First-principles data

crystal & space group & system & functional & shortest In–Sb separation, defect charge 0 [angstrom] & off-center distance of the In dopant, charge state 0 [angstrom] \\
\hline
GaAlSb2 & P-4m2 & In on Al's site, an ordered alloy & DD-RSH-CAM & 2.78 & 0.01 \\